Simulation summary

Compound	Case	Method	Remark	Result
monoclinic P21/c Hf0.5Zr0.5O2 with 3.12% anion-site N doping and 1.56% of O sites vacant for charge compensation	clamped to the polar phase's (111) plane at 0% biaxial strain, in its own lowest orientation, one quasi-random Hf16Zr16O61N2 cell	HSE06 on r²SCAN+rVV10 geometries	not checked against measurements; the monoclinic phase is strongly distorted	highest occupied level relative to that of the polar Pca2_1 film, aligned at the anions 0.05 eV; conduction band edge relative to that of the polar Pca21 film, with levels aligned at the anions 0.20 eV
S-decorated regular Si-Si bond near the SiO2/Si(001) interface	0.2 Å into the amorphous SiO2 from interface 2	hybrid DFT (HSE06)	one site in one model; this method missed its lab check	isotropic HFCC (29Si) of the atom with the largest spin population, charge state +1 -721.1 MHz
wurtzite gallium(III) nitride	complex of boron incorporated on the gallium sublattice and a gallium interstitial (B_Ga–Ga_i), charge 0, spin 1/2, about Cs symmetry, nucleus: N with 4 Ga at 1.91 to 1.98 Å, 2.66 Å from the atom with the most spin, mean of 2 alike	DD-PBE0 on HSE06 geometries	-	¹⁴N isotropic hyperfine coupling constant 3.43 MHz; dipolar hyperfine coupling T of ¹⁴N (A∥ = A_iso + 2T) 0.58 MHz; ¹⁴N nuclear quadrupole coupling constant -0.96 MHz; ∫(ρ↑ − ρ↓) dV over the atom's Voronoi cell 0.010 electrons
H in place of one Ru atom 2.3 Å below the Ru(10-11) surface	H sits at the side of the vacancy, whose formation is included	RPBE on rescaled rev-vdW-DF2 geometries	the same calculation in rev-vdW-DF2 missed its lab check on pure metals	substitutional formation energy of H on the Ru site relative to ½ H2(g) and bulk Ru 2.54 eV; segregation energy relative to the equivalent site 4.4 Å below the surface (negative if this site is favored) 0.04 eV